Computed values

Task: estimate the r2SCAN molecular dynamics result for one impact of a neutral 25 eV Ar atom on clean Ge(100)-p(2×2) with buckled dimers (incident along the normal, aimed at a point 0.1 Å from the highest Ge atom, on a line that passes 0.10 Å from Ge at the top and 1.87 Å from Ge 1.6 Å below the top, slab at 0 K, depths below the host's highest atom, negative above it) (remark: one trajectory, not a mean).
Answer: kinetic energy (KE) of the bombarding particle after 1.2 fs 25.00 eV, kinetic energy (KE) of the bombarding particle after 7.1 fs 24.87 eV, kinetic energy (KE) of the bombarding particle after 13.1 fs 24.07 eV, kinetic energy (KE) of the bombarding particle after 19.2 fs 20.51 eV, kinetic energy (KE) of the bombarding particle after 26.6 fs 4.10 eV and kinetic energy (KE) of the bombarding particle after 31.3 fs 0.23 eV

Task: estimate the LAK on r2SCAN geometries result for an O atom (neighbours In at 2.14 Å (which has 5 O), In at 2.15 Å (5 O), In at 2.26 Å (6 O), In at 2.40 Å (5 O); 2.37 Å from the defect) at an O vacancy (charge +2; the missing O was bonded to 4 In; nearest metals In at 2.1 Å, In at 2.2 Å, In at 2.5 Å, In at 2.6 Å and Zn at 3.4 Å) in amorphous In-Ga-Zn-O (In:Ga:Zn = 10:1:1) (remark: such values missed their lab check; a learned potential made the glass).
Answer: ¹⁷O quadrupole coupling constant (C_Q) 4.05 MHz and asymmetry parameter η of the electric field gradient tensor 0.27

Task: estimate the RPBE//rev-vdW-DF2 result for I-precovered (6.8 nm⁻²), Al-terminated θ-CuAl2(001) with adsorbed Al(CH3)2 (1.46 nm² cell) (remark: the same calculation in rev-vdW-DF2 missed its lab check on clean surfaces; it binds differently on the clean surface).
Answer: change in adsorption energy relative to the clean surface (positive = weaker binding) -0.37 eV

Q: What does r2SCAN on HSE06 geometries give for the Ga–Li complex (GaAl–LiAl) in wurtzite AlN (charge +1, spin 3/2, about Cs symmetry, nucleus: Al with 4 N at 1.87 to 1.90 Å, 1.9 Å from the atom with the most spin, mean of 2 alike) (remark: the isotropic part lacks core polarization)?
A: The a_iso(²⁷Al) is -8.80 MHz and the b(²⁷Al) = (A∥ − A_iso)/2 is 0.34 MHz.

Q: What does DFT (LDA) give for antipolar o-ZrO2 (Pbca) with Ce substituted at 6.25% of the cation sites (clamped to the polar phase's (111) plane at +1% biaxial strain, in its own lowest orientation, one quasi-random Zr30Ce2O64 cell) (remark: not checked against measurements)?
A: The calculated energy band gap (counting any defect levels) is 2.22 eV.

Task: estimate the harmonic transition-state theory on RPBE//rev-vdW-DF2 result for the reaction SiH3N(CH3)2* → SiH2N(CH3)2* + H* on Si-terminated CoSi2(111) precovered with 2.7 Me-amd per nm² (1.49 nm² cell, Me-amd: N,N'-dimethylacetamidinate) (remark: the layer has a lower arrangement that the search missed; may be too fast, as any rise to the separated fragments isn't counted).
Answer: common logarithm of the reaction probability per surface collision from the gas phase at 300 °C, layer blocking not included -20.5

Q: What does RPBE give for Ru diffusion along the coincident-site Cu(111)/TaN(0001) heterointerface (N-terminated, WC-type TaN) (matched at 4:3 surface cells, rotated by 30°, TaN strained by -0.6% and -0.6%) (remark: the same calculation in r2SCAN missed its lab check; an idealized interface)?
A: The relative energy of substitutional Ru, referenced to the most stable Ru state there is 0.00 eV and the ΔE(Ru_Cu–V_Cu) vs. the lowest-energy Ru configuration there is 0.18 eV.

Task: estimate the DFT (PBEsol) result for the band of the O-H stretch of OH bonded to Ga and Zn (one mode per cell) at the reacting site after the step O-H* + O-AlCl2* → (O)2AlCl* + HCl (earlier: AlCl3 monomer binds at O-H and loses Cl as HCl) on a-InGaZnO4 with 6.9 surface OH sites per nm² (1.2 nm² cell) (remark: not checked against measurements; one small patch, and a learned potential made the glass; other bonds also changed, which the equation doesn't show; the product may have lower forms; rough, from few k-points).
Answer: infrared band strength per cell, summed over the two in-plane axes 140 km/mol

Q: What does optB86b-vdW on r2SCAN geometries give for interstitial Cr (Cr_i) diffusion in Zr in P6_3/mmc?
A: The Cr magnetic moment in the lowest-energy configuration is 0 μB.

Q: What does DFT (r2SCAN) give for N_Si–H near the SiO2-on-Si(001) interface, model 3 (0.8 Å into the amorphous SiO2 from interface 1) (remark: one site in one model; one charge is only metastable; the same calculation in HSE06 missed its lab check)?
A: The thermodynamic charge-state transition energy (0/-1) from the top of the silicon valence band is 0.99 eV.

Q: What does rev-vdW-DF2 on r2SCAN+rVV10 geometries give for one Ne atom in amorphous SnO2 (at one cell's bottleneck, in a ring of 6 Sn and 6 O atoms, centred 1.53 Å from the nearest atom of the undisturbed glass, closest contact Ne to O 2.14 Å) (remark: not checked against measurements; a learned potential made the glass; bonds of the glass change)?
A: The permeation energy barrier ΔE_perm (top of the easiest pathway through the glass, with the free gas as zero) is 2.57 eV and the diffusion activation energy ED (maximum along the most favourable pathway through the glass, measured from the most stable site) is 2.59 eV.

Q: What does PBEsol on HSE06 geometries give for N on O's site next to Y on Al's site in α-Al2O3 in R-3c (charge 0, spin 1/2, about C1 symmetry, nucleus: Al with 5 O at 1.86 to 2.00 Å and 1 N at 1.88 Å, 1.88 Å from the atom with the most spin) (remark: the isotropic part lacks core polarization)?
A: The a_iso(²⁷Al) is -27.1 MHz and the b(²⁷Al) = (A∥ − A_iso)/2 is 0.73 MHz.

Task: estimate the DFT (r2SCAN) result for Si:V (Fd-3m, [V] = 7.7×10²⁰ cm⁻³, 1.56% of Si sites) (periodic array of neutral dopants, at the undoped r2SCAN lattice, no spin-orbit coupling) (remark: not checked against measurements).
Answer: calculated host Eg without dopants 0.779 eV

Q: What does LC-ωPBE-D3(BJ)/SMD//B3LYP-D4 give for the aqueous oxidation of the Si-Si bond of Si(SiH3)2(OH)-SiH3 (a cluster model of silicon) by H2O2 (4 further explicit waters, etchant at 1 mol/L, multistep oxidation) (remark: this method missed its lab check)?
A: The reactant-complex free energy at 25 °C, referenced to the free reactants is 16.9 kJ mol⁻¹, the ΔGIM relative to the sum of the isolated reactants (adduct intermediate, T = 25 °C) is 84.8 kJ mol⁻¹, the ΔG(25 °C) for separated reactants → TS2 (Si–Si and O–O cleavage with Si–O formation and H transfer) is 106.0 kJ mol⁻¹ and the G_rel of the product complex (25 °C, reference: infinitely separated reactants) is -489.9 kJ mol⁻¹.

Q: What does DFT (r2SCAN) give for a Ga atom (neighbours O at 1.86, 1.93, 2.01 and 2.02 Å; H at 1.64 Å; nearest metal Zn at 3.11 Å; 1.64 Å from the defect) at interstitial H (charge -1; as H on metal; nearest metals Ga at 1.6 Å, In at 2.2 Å, Zn at 2.6 Å, Zn at 2.7 Å and Ga at 3.6 Å) in amorphous In-Ga-Zn-O (In:Ga:Zn = 1:1:2) (remark: not checked against measurements; a learned potential made the glass; usually not the lowest form at this charge; includes a lasting rearrangement of the glass; without the cell's charged background, about 0.2 eV higher per unit of positive charge; with the core hole its sign may differ)?
A: The Ga 1s BE shift (initial state only) vs. mean Ga BE of the defect-free film is -0.03 eV and the defect-induced initial-state shift in the Ga 1s binding energy of the same atom is -0.40 eV.

Task: estimate the LAK with a full core hole on r2SCAN geometries result for an O atom (neighbours Zn at 2.01 Å (which has 3 O), In at 2.12 Å (5 O), In at 2.15 Å (6 O), In at 2.30 Å (6 O); 2.71 Å from the defect) at an O vacancy (charge 0; the missing O was bonded to 2 In, 1 Ga and 1 Zn; nearest metals Zn at 1.6 Å, Ga at 1.7 Å, In at 2.4 Å, In at 2.6 Å and In at 3.5 Å) in amorphous In-Ga-Zn-O (In:Ga:Zn = 2:3:1) (remark: such values missed their lab check; a learned potential made the glass).
Answer: O K-edge XAS onset shift vs. the same atom in the defect-free structure 0.00 eV and O K-edge absorption centroid shift relative to the same atom without the defect 0.00 eV

Q: What does PBEsol ΔSCF on r2SCAN+rVV10 geometries give for an F atom (in CF2; bonded to C; one of 2 alike) of reacted CF2 (inserted into a surface Si-O bond) on amorphous SiO2 surface with F at an areal density of 4.1 atoms/nm² (coverage 0.69 per nm²) (remark: its lab check passed, but had no case like this; one small patch, and a learned potential made the glass; the surface is metastable, as it has a lower form; other products may be lower)?
A: The binding energy Eb of the fluorine 1s level with respect to the vacuum level of the surface without adsorbates (calibrated to one measured line) is 692.82 eV.

Task: estimate the harmonic transition-state theory on r2SCAN+rVV10//rev-vdW-DF2 result for oxygen-assisted abstraction Mo(CH2CHCHCH2)3* + O* → Mo(CH2CHCHCH2)2(CH2CHCCH2)* + OH* on Mo(110) precovered with 9.1 O per nm² (1.75 nm² cell) (remark: the same calculation in rev-vdW-DF2 missed its lab check on clean surfaces' barriers; may be too fast, as any rise to the separated fragments isn't counted).
Answer: log10 k_fwd (s⁻¹ per site, unit coverages) at 200 °C -1.2, log10 k_fwd (s⁻¹ per site, unit coverages) at 300 °C 1.6 and log10 k_fwd (s⁻¹ per site, unit coverages) at 400 °C 3.7

Task: estimate the DFT (r2SCAN) result for a Zn atom (bonded to 4 O; 3.73 Å from the defect) at an O vacancy holding one H (charge -1; as H on metal; the missing O was bonded to 1 In and 3 Zn; nearest metals Zn at 1.8 Å, Zn at 2.0 Å, Zn at 2.2 Å, In at 2.7 Å and Zn at 3.0 Å) in amorphous In-Zn oxide (In:Zn = 1:5) (remark: such values missed their lab check; a learned potential made the glass; it may ionize in a larger cell; metals trap two of the electrons, and in HSE06 such forms are almost never as stable as charge +1; includes a lasting rearrangement of the glass).
Answer: ⁶⁷Zn quadrupole coupling C_Q (eQV_zz/h) -24.0 MHz and asymmetry parameter η of the electric field gradient tensor 0.19

Q: What does r2SCAN on HSE06 geometries give for the C–Ti complex (CO–TiHf) in HfO2 in Pca2_1 (charge +1, spin 1/2, on the O site with 3 Hf at a mean 2.10 Å, about C1 symmetry, nucleus: O with 3 Hf at 2.12 to 2.22 Å and 1 Ti at 2.19 Å, 2.91 Å from the atom with the most spin) (remark: this charge is never the stable one; the electron may be partly the host's own; in a test radical the isotropic part was over 25% off the all-electron value)?
A: The ¹⁷O A_iso is -8.93 MHz and the electron–nuclear dipolar coupling constant T for ¹⁷O (A∥ = A_iso + 2T) is -2.40 MHz.

Q: What does PBE0-D4//rev-vdW-DF2 give for gaseous CuC7H12N3 in the saturated vapor over solid Cu2(C7H12N3)2 (C7H12N3 has SMILES C1CN=C2[N-]CCCN2C1) (molecular crystal, space group P21/c, 2 formula units per primitive cell) (remark: the same calculation in rev-vdW-DF2 missed its lab check on differences between like compounds; melting and decomposition are ignored; this method overstates metal-organics' vapor pressures, on average over tenfold)?
A: The vapor mole fraction yi at P_sat = 1 Torr is 3.3e-14.

Task: estimate the DFT (r2SCAN) result for a Ga atom (bonded to 4 O; 3.50 Å from the defect) at interstitial H (charge +1; as a hydroxyl; nearest metals Zn at 2.4 Å, Ga at 2.4 Å, Ga at 2.6 Å, Zn at 2.6 Å and Ga at 2.8 Å) in amorphous Ga-Zn oxide (Ga:Zn = 2:1) (remark: not checked against measurements; a learned potential made the glass; includes a lasting rearrangement of the glass; without the cell's charged background, about 0.2 eV higher per unit of positive charge; with the core hole its sign may differ).
Answer: Ga 1s BE shift (initial state only) vs. mean Ga BE of the defect-free film -0.12 eV and defect-induced initial-state shift in the Ga 1s binding energy of the same atom 0.02 eV

Q: What does RPBE//rev-vdW-DF2 give for the reaction AlH2(CH2CHCH2)* → AlH(CH2CHCH2)* + H* on Al-terminated Ni2Al3(10-11) (remark: this method puts whole depositions too far uphill)?
A: The reaction energy with each species adsorbed separately is -0.34 eV.

Q: What does r2SCAN+rVV10 give for a metal-ferroelectric-metal stack of (001)-oriented P4mm KNbO3 and V(001) electrodes at zero bias (17 cation planes thick, ending in KO, bcc V strained to fit the film, started as one domain, polarity named as it started, planes counted from the interface that the polarization points away from) (remark: not checked against measurements; the electrode is strained by up to 5.8%; the film split into two opposed domains, so its polarization and field are only means)?
A: The mean cation Bader charge q_Bader in cation plane 13 is 0.83 e, the mean cation Bader charge q_Bader in cation plane 14 is 2.82 e, the mean cation Bader charge q_Bader in cation plane 15 is 0.83 e, the mean cation Bader charge q_Bader in cation plane 16 is 2.78 e and the mean cation Bader charge q_Bader in cation plane 17 is 0.78 e.